Simulation summary

Crystal & Symmetry & Case & Method & Remark & Result \\
\hline
Rh₅Pd & P4/mmm & (101) surface plane, 10.4 Å film & r²SCAN & - & DOS within ~0.2 eV of E_F 1.501 states/eV per atom \\
BaS3 & Aea2 & (100) surface, 10.3 Å film & r²SCAN & - & VBM depth below vacuum 4.5 eV \\
YB₆ & Pm3̄m & - & AM05 & - & DOS within ~0.4 eV of E_F 0.123 states/eV per atom \\
HfPdCu & P4/mmm & - & GGA-PBEsol & - & DOS within ~0.2 eV of E_F 0.481 states/eV per atom; G_Hill 59.04 GPa; E_Hill 158.7 GPa; elastic constant C11 200.1 GPa; elastic constant C12 164.9 GPa; elastic constant C13 124.5 GPa \\
Ir₂CoZn & R3m & (112̄0) surface plane, 4.0 Å film & GGA-PBEsol & - & electron work function 4.5 eV \\
Sc₂RuIn & P4/mmm & - & AM05 & - & DOS within ~0.2 eV of E_F 0.347 states/eV per atom \\
ZrRhZnIn & F4̄3m & neutral missing zinc atom (VZn), 32-atom cell & HSE & - & DOS within ~0.4 eV of E_F 0.410 states/eV per atom \\
La₂Rh₂Pd & P4/mbm & (100) surface plane, 11.0 Å film & EV93 & - & electron work function 2.6 eV \\
NaAuO2 & Cmcm & (100) surface, 5.4 Å film & HSE & - & VBM depth below vacuum 5.4 eV \\
Hf₃Pd₄Bi₂Sb₂ & Fmm2 & - & WC & - & calculated HOMO-LUMO gap 0.131 eV \\
Ti3Al & Pmmn & (100) surface, 9.2 Å film & TM & - & electron work function 4.5 eV \\
PdAu6Cu & P4/mmm & neutral Au vacancy (next to 8 Au and 4 Pd), 32-atom cell, from the pure elements & SevenNet-0 (machine-learned potential) & - & defect formation energy 0.6 eV \\
Sc3Te4 & C2/m & - & GGA-PBEsol & - & formation energy per atom -1.3 eV per atom \\
Ti₂SiAsTe₂ & - & neutral arsenic-on-titanium antisite defect (AsTi) in a sheet, 24-atom cell & r²SCAN & - & distance between the outermost atomic planes 6.816 angstrom; average outward breathing displacement of the defect's nearest neighbours 0.096 angstrom; largest atomic shift in the host crystal 0.269 angstrom \\
CaAu₁₀Cu₂ & P1̄ & neutral copper-on-gold antisite defect (CuAu) (10-fold site), 26-atom cell, from the pure elements & PET-MAD-S 1.6 (machine-learned potential) & - & defect formation energy -0.1 eV \\
Mg5YPt & Cmcm & Ca substituting for Mg (10-fold site), 1 in 30 & LDA & doubtful: it includes the strain energy of another functional's geometry & substitution energy 0.0 eV \\
KNaC₂ & Pnma & (010) surface plane, 5.4 Å film & r2SCAN+D3(BJ)-ATM & - & surface energy per unit area 0.5 J m⁻² \\
Rb₂KCoH₆ & Fm3̄m & neutral missing hydrogen atom (VH), 40-atom cell, from the pure elements & LDA & doubtful: it includes the strain energy of another functional's geometry & defect formation energy 1.7 eV \\
Pb₂Si₅Ge₃O₁₈ & Pm & - & MACE-MPA-0 (machine-learned potential) & - & formation energy per atom -2.3 eV per atom \\
1T-Ta₂CS₂ & - & two-dimensional (2D) nanosheet, 1 layer & TM & - & electron work function 5.4 eV \\
La7Pt28Al19Sn2 & P1 & close pair & r2SCAN-L & - & DOS within ~0.4 eV of E_F 0.306 states/eV per atom \\
4H(a)-TaSe₂ & - & titanium-for-tantalum substitution (TiTa) (site 2 of 3), 1 in 16 & rev-vdW-DF2 & doubtful: the cells may differ in a second way, such as a distortion that only some of them made, so their differences needn't come from the stated change & DOS within ~0.4 eV of E_F 0.635 states/eV per atom \\
ZrGeO₄ & I4₁/a & copper-for-germanium substitution (CuGe), 1 in 4 & LDA+U & - & calculated largest energy gap near the Fermi level 3.117 eV; calculated HOMO-LUMO gap 0.042 eV \\
BaTiO3 & Amm2 & Mo substituting for Ti, 1 in 8 & GGA-PBEsol & doubtful & total spin magnetic moment of the cell 0.444 μ_B; largest on-site spin moment 0.176 μ_B \\